Crystal  Symmetry  Theory  Result
CdCuSi  F-43m  PBEsol  lowest optical phonon at the zone centre (negative if imaginary) 108.8 cm⁻¹; electron-phonon coupling constant λ 0.423; electrons' mean free path at 300 K 10.78 nm
BeC2  P4_2/mnm  r2SCAN+rVV10  lowest optical phonon at the zone centre (negative if imaginary) -444.6 cm⁻¹